First-principles data

| formula | symmetry | system | functional | remark | V/N [Å3/atom] |
|---|---|---|---|---|---|
| Ga3In3P5As | No. 156 | uniaxial strain ∥ [1-100]: +2% | DFT-PBEsol | - | 23.4 |
| SiSSe | Pmm2 | - | r2SCAN+D3(BJ) | - | 22.8 |
| Zr5Zn2C3 | R-3m | - | DFT-PBEsol | - | 15.9 |
| Y2Ga4ScAlN8 | Amm2 | -1% uniaxial strain along [001] | DFT-PBEsol | - | 13.0 |
| NiCo2Fe | No. 119 | (001) biaxial strain, ε = -0.8% | SevenNet-0 (machine-learned potential) | - | 11.0 |
| Co4Ir2V3Ta | No. 38 | - | DFT (r2SCAN) | - | 12.5 |
| NbMo2S3Se3 | P3m1 | - | GFN1-xTB (tight binding) | doubtful: it relaxed to a cell whose proportions differ from the given one's by over 8% | 17.9 |
| La2YMn4Sn4 | Immm | - | DFT (r2SCAN) | not the ground state | 24.2 |
| GeSe2 (germanium diselenide) | No. 122 | at 6 gigapascals | PBEsol+D3(BJ)-ATM | - | 21.4 |
| Zn6HfY5 | No. 71 | - | PET-MAD-S 1.6 (machine-learned potential) | - | 21.7 |
| MgIn2Se4 (magnesium indium selenide) | No. 97 | at 4 gigapascals | PBEsol+D3 | - | 22.9 |
| orthorhombic perovskite strontium molybdate(IV) | No. 74 | uniaxial strain ∥ [001]: +1.5% | DFT-PBEsol | - | 12.4 |